Calculations on Se replacing Cu at the Σ5 [001](210) symmetrical tilt boundary of fcc Cu (1 Se per 0.14 nm² of GB, tension ⊥ GB, 0 K, fixed lateral cell, 30-site bicrystal, min. lateral size 3.6 Å, GB–GB distance 12 Å, ε = 0 at the clean bicrystal's length) with DFT (r2SCAN) yield an interatomic distance of the Cu-Cu pair the load elongates most, at 0% strain of 2.86 Å and a radius of the largest cavity at a strain of 0%, from its centre to the nearest nucleus of 2.1 Å.